Ba2AgAu [Amm2] by r²SCAN → Ba 5d partial density of states at the Fermi level per eV per Ba atom 0.94, Ag 4d partial density of states at the Fermi level per eV per Ag atom 0.027, Au 5d partial density of states at the Fermi level per eV per Au atom 0.040
Gd3Ni7B2 [P63/mmc] by r²SCAN → Gd 5d partial density of states at the Fermi level per eV per Gd atom 0.41, Gd 4f partial density of states at the Fermi level per eV per Gd atom 0.028, Ni 3d partial density of states at the Fermi level per eV per Ni atom 0.37, B 2p partial density of states at the Fermi level per eV per B atom 0.25
Y3CoRh [P21/m] by r²SCAN → Y 4d partial density of states at the Fermi level per eV per Y atom 0.70, Co 3d partial density of states at the Fermi level per eV per Co atom 0.41, Rh 4d partial density of states at the Fermi level per eV per Rh atom 0.21
RuMoV₁₄ [P4/mmm] by r²SCAN → V 3d partial density of states at the Fermi level per eV per V atom 1.26, Mo 4d partial density of states at the Fermi level per eV per Mo atom 0.50, Ru 4d partial density of states at the Fermi level per eV per Ru atom 0.30
TcGdSi [P4/nmm] by r²SCAN → Gd 5d partial density of states at the Fermi level per eV per Gd atom 0.44, Gd 4f partial density of states at the Fermi level per eV per Gd atom 0.029, Tc 4d partial density of states at the Fermi level per eV per Tc atom 0.74, Si 3p partial density of states at the Fermi level per eV per Si atom 0.20
Zn₇CuY₂ [P4̄m2] by r²SCAN → Y 4d partial density of states at the Fermi level per eV per Y atom 1.25, Cu 3d partial density of states at the Fermi level per eV per Cu atom 0.11, Zn 3d partial density of states at the Fermi level per eV per Zn atom 0.011
Cu₂Pd₈Mn [C2/m] by r²SCAN → Mn 3d partial density of states at the Fermi level per eV per Mn atom 0.14, Pd 4d partial density of states at the Fermi level per eV per Pd atom 0.92, Cu 3d partial density of states at the Fermi level per eV per Cu atom 0.27
CuNi₃Y₂As₄ [P4̄m2] by r²SCAN → Y 4d partial density of states at the Fermi level per eV per Y atom 0.31, Ni 3d partial density of states at the Fermi level per eV per Ni atom 0.45, Cu 3d partial density of states at the Fermi level per eV per Cu atom 0.11, As 4s partial density of states at the Fermi level per eV per As atom 0.032, As 4p partial density of states at the Fermi level per eV per As atom 0.25